Computed values

When BeZnSeTe in R3m (+3% uniaxial strain parallel to [1-100]) is calculated with r²SCAN+D3(BJ), the calculated VBM–CBM gap is 1.7 eV. We ran r2SCAN on MnBeZn2O4 in I-42m (on the lattice of MgBeZn2O4) and found that its largest local magnetic moment (spin contribution) is 4.141 μ_B. We ran PBEsol on SrCo₂O₃ in Cmmm and found that its speed of sound (shear waves, polycrystal) is 2.868 km/s and its Debye temperature (elastic) is 410.1 K. We ran HSE06 on Pt₃Pd₆TlCd₂ in C2/m and found that its volume per atom is 16 Å^3/atom. When MgBe₂As₂ in P-3m1 is calculated with PET-OMAD-S (machine-learned potential), the Voigt–Reuss–Hill shear modulus is 40.03 GPa, the E_Hill is 102.5 GPa, the C11 is 155.8 GPa, the C12 is 43.78 GPa, the C13 is 45.65 GPa and the C33 is 123.0 GPa. We ran HSE06 on CsRbP₂F₈ in C2 and found that its calculated direct gap Eg,dir is 6.058 eV. We ran r²SCAN+SOC on MgAu₅Al in P4/mmm and found that its electronic density of states near the Fermi level (within about 0.2 eV) is 0.282 states/eV per atom. We ran PBEsol on TaW₂MoP₄ in P3m1 and found that its E_f is -0.7 eV per atom.